Simulation summary

Compound; Space group; Functional; Remark; Formation energy [eV/atom]
tetragonal Al6IrCuCo6Ag2; #107; SevenNet-l3i5 (machine-learned potential); doubtful: it relaxed to a cell whose proportions differ from the given one's by over 8%; -0.14
monoclinic Hf2MnIn2S6; #12; AM05; doubtful: it includes the strain energy of another functional's geometry; -0.95
CaLaCuTe3; P21/m; HSE06; -; -1.40
monoclinic In2Ag6Ni3; #12; BEEF-vdW; doubtful: it includes the strain energy of another functional's geometry; 0.15
rhombohedral In6Au2AgNi3Pd3; #146; PET-OMat-S (machine-learned potential); -; -0.26
Sr2Mg2Zn3AuGa4; Cm; GGA-PBEsol; -; -0.38
LaYAg2; P4/mmm; PET-OMat-S (machine-learned potential); -; -0.31
hexagonal AgCuPd3Sr; #194; revTPSS; doubtful: it includes the strain energy of another functional's geometry; -0.25
hexagonal Fe6SiSn2; #189; WC; -; 0.00
trigonal Ag7Pd2; #162; LDA; doubtful: it includes the strain energy of another functional's geometry; 0.00
hexagonal Cu3PtNiSc3; #190; r²SCAN; -; -0.48
rhombohedral TaLa2LiO6; #148; mBEEF; doubtful: it includes the strain energy of another functional's geometry; -3.38